{"compound": "neutral complex [TeF4(H2O)] in water", "system": "distorted square pyramidal, singlet", "method": "ωB97M-V/SMD//B3LYP-D4 with no outer waters", "IAO charge on Te [e]": 2.36, "IAO charge per coordinated F (avg.) [e]": -0.63, "IAO-derived charge of the aquo ligand [e]": 0.16, "intrinsic atomic orbital (IAO) charge of the most positive hydrogen [e]": 0.443}
{"compound": "aqueous [TeF5]⁻", "system": "distorted square pyramidal, singlet", "method": "ωB97M-V/SMD//B3LYP-D4 with no outer waters", "IAO charge on Te [e]": 2.32, "IAO charge per coordinated F (avg.) [e]": -0.66}